With r2SCAN, we obtain for Ca₉TeSe₂C₉ (P6̄2m) an atomic volume of 19.6 A^3/atom.
With HSEsol, we obtain for the N_O defect in VBaO₂H (Pmmm) (substituted fraction x = 1/12) a net spin magnetic moment per cell of 11 Bohr magnetons and a largest atomic spin magnetic moment of 1.569 Bohr magnetons.
Calculations on C substituting for N (site 1 of 4) in Y3Sc5N8 (C2/m) (1 in 16) with HSE06 (remark: doubtful: it includes the strain energy of another functional's geometry) yield a ΔE_sub of 4.47 eV.
With HSE06, we obtain for Th2Pd2In (P4/mbm) an electronic density of states near the Fermi level (within about 0.4 eV) of 0.564 states/eV per atom.
Calculations on Sc4Te4Se (P-1) with r2SCAN yield an atomic volume of 26.6 A^3/atom.
With r²SCAN+rVV10, we obtain for the Au_Nb defect in palmierite-type Nb₂Ba₃O₈ (R3̄m) (substituted fraction x = 1/4) a net spin magnetic moment per cell of 2 Bohr magnetons and a largest atomic spin magnetic moment of 0.551 Bohr magnetons.
With r2SCAN, we obtain for Si₆Ge₅C (P31m) an atomic volume of 19.0 A^3/atom.
With HSE06, we obtain for ZnLaAsN (R3m) an electronic density of states near the Fermi level (within about 0.2 eV) of 0.580 states/eV per atom and a ⟨vF⟩ of 3.545 10⁵ m/s.